* Y2MgS3 in P-3m1: DFT-r2SCAN formation energy per atom -2.0 eV atom⁻¹
* molybdenum phosphide (MoP) in No. 187: r²SCAN, from the Fermi surface ⟨ωp⟩ 5.51 eV
* vaterite-type gadolinium borate in No. 15: DFT-r2SCAN lowest Γ-point optical vibrational wavenumber 88 1/cm
* Mg2GaAsN4 in No. 31, temperature: 500: DFT-HSE06 κL along the highest-κL direction (BTE, HSE06, 500 K) 36.12 W/m·K, HSE06-BTE average κ_lat at 500 K with no isotope scattering 32.44 W/m·K, Γ_4ph/Γ_total of heat-carrying modes (500 K, BTE, HSE06) 3.8 %, mean free path above which phonons carry half of the heat at 500 K (Boltzmann transport, HSE06) 144.5 nm, a-axis lattice thermal conductivity at 500 K (BTE, HSE06) 36.12 W/m·K, HSE06-BTE κl ∥ b at 500 K 24.15 W/m·K
* Sc4CoZn3 in No. 229, (1 1 1) surface: DFT-r2SCAN surface energy γ 1.6 J/m^2
* Tl2Sn2S5 in C2/c: r²SCAN+rVV10 crystallographic density Dx 5.73 g cm⁻³, energy relative to competing phases 10 meV/atom, cohesive energy 3.51 eV atom⁻¹ [experimental value: density 5.73 g/cm³ (monoclinic, calculated from lattice parameters, X-ray)]
* Zr5N2 in C2/c, (100) surface: DFT-r2SCAN surface energy γ 2.0 J/m^2
* LaCu6Ag6 in No. 71: DFT-r2SCAN mean interband contribution to Im ε between 800 and 2500 nm 57.7, ⟨σ_abs⟩/V over the 700–1350 nm band for a small sphere in H₂O 2.7 μm² per μm³, ⟨σ_abs⟩/V over the 400–700 nm band for a small sphere in H₂O 25.1 μm² per μm³
* zinc selenide (ZnSe) in No. 186: DFT-HSE06 a-axis lattice thermal conductivity at room temperature (BTE, HSE06) 15.55 W/m·K, HSE06-BTE κl ∥ b at room temperature 15.55 W/m·K, HSE06 lattice thermal conductivity κ_lat in the c direction at room temperature from the phonon Boltzmann equation 12.21 W/m·K, mean free path above which phonons carry half of the heat at room temperature (Boltzmann transport, HSE06) 112.9 nm, HSE06-BTE average κ_lat at room temperature with no isotope scattering 15.22 W/m·K, Γ_4ph/Γ_total of heat-carrying modes (300 K, BTE, HSE06) 14.2 % [experimental value: ZnSe (F-43m): thermal conductivity 18 W/(m K) (polycrystal, CVD)]
* LaAuO2 in No. 194: DFT-HSE06 net spin moment 0.0 μB per atom
* potassium tetrafluoroberyllate (K2BeF4) in No. 62: DFT-HSE06 computed energy band gap 9.4 eV
* V13Re2 in P-1, (100) surface: DFT-r2SCAN surface energy γ 2.9 J/m^2